DFT results

r²SCAN predicts that InLa5S8 [I-4] has a static relative permittivity of 29.2.

r²SCAN+rVV10 gives Ga4SbAs3 [P-43m] (300 K) a median mean free path of heat-carrying phonons of 240 nm, a median group velocity of heat-carrying phonons of 2.5 km s⁻¹ and a median relaxation time τ of the heat carriers of 110 ps.

HSE06 predicts that Ca8SrAs6 [R-3] has an ε_∞ of 6.61, a refractive index (RI) of 2.57, a n_max − n_min of 0.094, a reflectance in the transparent region below the gap of 0.194 and a clamped-ion polarisability of 67.2 Å³ per formula unit.

r²SCAN predicts that FeMnTaGe [F-43m] has a k²_max (thickness-shear mode) of 0.0 %, a maximum effective transverse piezoelectric stress constant of a clamped thin film of 0.20 C m⁻² and a highest piezoelectric harvester figure of merit of 0.07 GPa.

HSE06 + spin-orbit coupling gives electrons in AgBiZnO4 [Imma] a thermoelectric power (TEP) at room temperature with doping of 1e+18 per cubic centimetre of -324 μV/K, a thermoelectric power (TEP) at room temperature with doping of 1e+19 per cubic centimetre of -146 μV/K and a thermoelectric power (TEP) at room temperature with doping of 1e+20 per cubic centimetre of -42 μV/K.

r²SCAN+rVV10 and r²SCAN gives molybdenum difluoride dioxide (MoO2F2) [Cmcm] a frequency ω of the strongest infrared-active mode of 805 cm-1, an intensity of the strongest IR band of 1987 km/mol, a total infrared absorption intensity of 3881 km/mol and a wavenumber of the highest-lying longitudinal polar phonon of 1018 cm-1.

HSE06 predicts that calcite-type AlBO3 [R-3c] has an ε_∞ of 3.01, a refractive index (RI) of 1.73, a n_max − n_min of 0.074, a reflectance in the transparent region below the gap of 0.072 and a clamped-ion polarisability of 3.79 Å³ per formula unit.

r²SCAN predicts that Ru5Si3 [Pbam] (600 K) (remark: metallic, and in good metals electrons carry most of the heat; by r2SCAN, their part is 9.7 W/(m K) at 300 K; the lattice part leaves out scattering by electrons, so may be too high) has a lattice thermal conductivity κ_L of 2.1 W/m·K, a phonon thermal conductivity of the isotopically pure crystal of 2.1 W/m·K, a κ_ph with boundary scattering for 100 nm grains of 1.8 W/m·K, a lattice thermal diffusivity of 0.66 mm²/s, a volumetric heat capacity at constant volume of 3.13 MJ/(m³ K) and an anharmonic phonon line width in % of frequency (heat-capacity-weighted average) of 6.8.

r²SCAN + spin-orbit coupling predicts that SnCuAsS4 [Imma] (remark: The undoped crystal's own electrons and holes change the coefficient by 10 μV/K or more up to 10¹⁸ per cm³ at 300 K, up to 10¹⁹ at 600 K and up to 10²⁰ at 900 K, and the second set's often at heavier doping and lower temperature too. Those values, of which some even have their sign reversed, hang on the gap, and on giving electrons and holes the same relaxation time. r2SCAN usually makes a gap too narrow. HSE06 gives these bands a gap of 0.66 eV) has an undoped Seebeck coefficient at room temperature in the density-of-states scattering model of -455 μV/K, an undoped Seebeck coefficient at 600 K in the density-of-states scattering model of -238 μV/K and an undoped Seebeck coefficient at 900 K in the density-of-states scattering model of -193 μV/K.

r²SCAN+U and HSE06 predicts that FeCa2TeO6 [P-1] has a frequency ω of the strongest infrared-active mode of 417 cm-1, an intensity of the strongest IR band of 933 km/mol, a total infrared absorption intensity of 6753 km/mol and a wavenumber of the highest-lying longitudinal polar phonon of 776 cm-1.

r²SCAN gives PtCs3H5 [P4/mbm] a formation energy per atom of -0.43 eV per atom.

r²SCAN + spin-orbit coupling gives free holes in sodium iodate (NaIO3) [Pnma] a thermoelectric power (TEP) at 900 K with doping of 1e+18 per cubic centimetre of 820 μV/K, a thermoelectric power (TEP) at 900 K with doping of 1e+19 per cubic centimetre of 622 μV/K, a thermoelectric power (TEP) at 900 K with doping of 1e+20 per cubic centimetre of 424 μV/K and a thermoelectric power (TEP) at 900 K with doping of 1e+21 per cubic centimetre of 232 μV/K.